Simulation summary

compound  case  method  remark  FS segregation energy with the solute in its most stable site on either fracture surface, interstitial site in bulk W as zero (negative = bound) [eV]
C at the Σ11 (332)[1$\bar{1}$0] symmetric tilt grain boundary in bcc W  areal solute density 1/0.94 nm⁻²  r2SCAN  not checked against measurements  -2.12